Compound & Symmetry & Case & Functional & Remark & Result \\
\hline
GaAlSb2 & R3m & (11-20) surface, 6.5 Å film & GGA-PBEsol & - & mean nearest-neighbour distance 2.655 Å; extent of the slab's atomic coordinates along the surface normal 4.904 Å; smallest interatomic separation 2.640 Å \\
HgSnNP & P3m1 & (11-20) surface, 5.9 Å film & GGA-PBE & - & mean nearest-neighbour distance 2.182 Å; extent of the slab's atomic coordinates along the surface normal 4.515 Å; smallest interatomic separation 1.969 Å \\
C54 titanium digermanide & - & (010) facet, 8.5 Å film & GGA-PBEsol & - & mean nearest-neighbour distance 2.580 Å; extent of the slab's atomic coordinates along the surface normal 7.475 Å; smallest interatomic separation 2.547 Å \\
W3Mo & R-3m & (0001) surface, 3.7 Å film & GGA-PBE & - & mean nearest-neighbour distance 2.477 Å; extent of the slab's atomic coordinates along the surface normal 2.274 Å; smallest interatomic separation 2.245 Å \\
PbSn & Pmma, no. 51 & (110) facet, 11.8 Å film & GGA-PBEsol & - & mean nearest-neighbour distance 3.073 Å; extent of the slab's atomic coordinates along the surface normal 8.665 Å; smallest interatomic separation 3.013 Å \\
MnSb (manganese antimonide) & P6$_3$/mmc, no. 194 & (11-20) facet, 8.0 Å film & GGA-PBEsol & - & mean nearest-neighbour distance 2.654 Å; extent of the slab's atomic coordinates along the surface normal 6.199 Å; smallest interatomic separation 2.647 Å \\
GeSb$_2$Se$_2$Te$_2$ & R3m, no. 160 & two-dimensional (2D) nanosheet, 2 layers & rev-vdW-DF2 & - & mean nearest-neighbour distance 2.877 Å; thickness t measured between outermost atomic centres 24.43 Å; mean layer spacing 13.50 Å \\
Ir4ZnAlB4 & C2/m & (110) surface, 8.5 Å film & GGA-PBEsol & - & mean nearest-neighbour distance 2.158 Å; extent of the slab's atomic coordinates along the surface normal 7.709 Å; smallest interatomic separation 1.950 Å \\
ScAlO$_3$ (scandium aluminate) & R3c, no. 161 & (11-20) facet, 5.1 Å film & GGA-PBE & - & mean nearest-neighbour distance 1.875 Å; extent of the slab's atomic coordinates along the surface normal 4.180 Å; smallest interatomic separation 1.783 Å \\
TiCoBi & F-43m, no. 216 & (110) facet, 10.5 Å film & r²SCAN & - & mean nearest-neighbour distance 2.474 Å; extent of the slab's atomic coordinates along the surface normal 9.071 Å; smallest interatomic separation 2.254 Å \\
TaW & Cmmm, no. 65 & (100) facet, 6.4 Å film & LDA & - & mean nearest-neighbour distance 2.623 Å; extent of the slab's atomic coordinates along the surface normal 4.667 Å; smallest interatomic separation 2.608 Å \\
CoNiGeSi & Pmc2$_1$, no. 26 & (010) facet, 11.6 Å film & r²SCAN & - & mean nearest-neighbour distance 2.263 Å; extent of the slab's atomic coordinates along the surface normal 10.34 Å; smallest interatomic separation 2.212 Å \\
ZrN (zirconium nitride) & P6$_3$/mmc, no. 194 & (10-10) facet, 11.1 Å film & GGA-PBE & - & mean nearest-neighbour distance 2.255 Å; extent of the slab's atomic coordinates along the surface normal 9.691 Å; smallest interatomic separation 2.208 Å \\
LiBiI$_4$ & Imma, no. 74 & (110) facet, 9.4 Å film & GGA-PBE & - & mean nearest-neighbour distance 2.940 Å; extent of the slab's atomic coordinates along the surface normal 7.248 Å; smallest interatomic separation 2.824 Å \\
PtPdSi$_2$ & Pmc2$_1$, no. 26 & (010) facet, 18.2 Å film & GGA-PBE & - & mean nearest-neighbour distance 2.425 Å; extent of the slab's atomic coordinates along the surface normal 17.00 Å; smallest interatomic separation 2.382 Å \\
Ti$_3$Ta$_2$NbC$_6$ & C2/m, no. 12 & (100) facet, 9.3 Å film & GGA-PBE & - & mean nearest-neighbour distance 2.137 Å; extent of the slab's atomic coordinates along the surface normal 7.812 Å; smallest interatomic separation 2.057 Å \\
InGaO$_3$ & R-3, no. 148 & (0001) facet, 14.3 Å film & GGA-PBE & - & mean nearest-neighbour distance 2.008 Å; extent of the slab's atomic coordinates along the surface normal 12.22 Å; smallest interatomic separation 1.941 Å \\
MoRuAl$_4$ & Cmmm, no. 65 & (100) facet, 9.1 Å film & GGA-PBE & - & mean nearest-neighbour distance 2.620 Å; extent of the slab's atomic coordinates along the surface normal 6.986 Å; smallest interatomic separation 2.523 Å \\
D03 Fe$_3$Co & - & (110) facet, 4.0 Å film & GGA-PBE & - & mean nearest-neighbour distance 2.387 Å; extent of the slab's atomic coordinates along the surface normal 2.138 Å; smallest interatomic separation 2.363 Å \\
ZrSiC$_2$ & P6$_3$mc, no. 186 & (10-10) facet, 8.6 Å film & GGA-PBEsol & - & mean nearest-neighbour distance 1.920 Å; extent of the slab's atomic coordinates along the surface normal 8.292 Å; smallest interatomic separation 1.802 Å \\
PtNiGeSi & P21/m & (010) surface, 7.2 Å film & GGA-PBE & - & mean nearest-neighbour distance 2.331 Å; extent of the slab's atomic coordinates along the surface normal 5.734 Å; smallest interatomic separation 2.261 Å \\
Sn2SeSO8 & - & two-dimensional structure & GGA-PBEsol & - & mean nearest-neighbour distance 1.674 Å; thickness t measured between outermost atomic centres 5.103 Å; a-axis lattice constant 5.527 Å; lattice parameter b 7.751 Å; avg. distance from S to its 4 NNs 1.495 Å; avg. distance from Se to its 4 NNs 1.673 Å \\
Mo$_2$Re & Fmmm, no. 69 & (001) facet, 13.2 Å film & GGA-PBEsol & - & mean nearest-neighbour distance 2.645 Å; extent of the slab's atomic coordinates along the surface normal 10.87 Å; smallest interatomic separation 2.620 Å \\
PdNiGeSi & Pmn21 & (100) surface, 7.0 Å film & GGA-PBE & - & mean nearest-neighbour distance 2.339 Å; extent of the slab's atomic coordinates along the surface normal 5.154 Å; smallest interatomic separation 2.267 Å \\
L12 Pt3Zn & Pm-3m & (111) surface, 4.5 Å film & GGA-PBEsol & - & mean nearest-neighbour distance 2.693 Å; extent of the slab's atomic coordinates along the surface normal 2.309 Å; smallest interatomic separation 2.680 Å \\
ordered Hf$_{0.5}$Zr$_{0.5}$C & P4/nmm, no. 129 & (100) facet, 8.2 Å film & GGA-PBEsol & - & mean nearest-neighbour distance 2.241 Å; extent of the slab's atomic coordinates along the surface normal 6.471 Å; smallest interatomic separation 2.177 Å \\
TiAl2 & - & (001) film, about 12 Å thick, with Si for the outermost Al & LDA & - & mean nearest-neighbour distance 2.694 Å; thickness t measured between outermost atomic centres 9.970 Å; substituent–host nearest-neighbor distance in the film 2.757 Å \\
MnTe (manganese telluride) & Fm-3m, no. 225 & (110) facet, 5.9 Å film & GGA-PBEsol & not the ground state & mean nearest-neighbour distance 2.725 Å; extent of the slab's atomic coordinates along the surface normal 3.925 Å; smallest interatomic separation 2.667 Å \\
TaSeTe & R3m, no. 160 & two-dimensional (2D) nanosheet, 1 layer & PBE+D3(BJ) & - & mean nearest-neighbour distance 2.664 Å; thickness t measured between outermost atomic centres 3.511 Å; a-axis lattice constant 3.542 Å \\
NiCu & Pm-3m, no. 221 & (110) facet, 9.8 Å film & GGA-PBEsol & - & mean nearest-neighbour distance 2.396 Å; extent of the slab's atomic coordinates along the surface normal 7.975 Å; smallest interatomic separation 2.371 Å \\
Rb$_2$Pd$_3$Se$_4$ & Fddd, no. 70 & (010) facet, 11.1 Å film & GGA-PBEsol & - & mean nearest-neighbour distance 2.643 Å; extent of the slab's atomic coordinates along the surface normal 9.185 Å; smallest interatomic separation 2.374 Å \\
MoCoSi & F-43m, no. 216 & (110) facet, 9.8 Å film & GGA-PBE & - & mean nearest-neighbour distance 2.331 Å; extent of the slab's atomic coordinates along the surface normal 8.040 Å; smallest interatomic separation 2.245 Å \\